DFT results

r2SCAN+rVV10 run on AlCl3/IrO2(110), clean surface, coverage 0.83 per nm², intact (remark: partly dissociated, with a bond stretched by over 18%; the thin slab distorts) finished: shortest Cl(adsorbate)-Ir(surface) bond length = 2.31 Å, shortest Al(adsorbate)-O(surface) bond length = 1.86 Å, largest change in d(Al–Cl) from the free to the adsorbed molecule = 0.485 Å
r2SCAN+rVV10 run on AlMeCl2 adsorbed on Ir(111), with a quarter layer of O in fcc hollows (2×2), coverage 0.98 per nm², intact (remark: at best metastable, as a reacted form is lower in r2SCAN+rVV10) finished: shortest Cl(adsorbate)-Ir(surface) bond length = 2.43 Å, shortest Al(adsorbate)-O(surface) bond length = 1.81 Å, largest change in d(Al–Cl) from the free to the adsorbed molecule = 0.215 Å, largest change in d(Al–C) from the free to the adsorbed molecule = 0.005 Å, largest change in d(C–H) from the free to the adsorbed molecule = 0.004 Å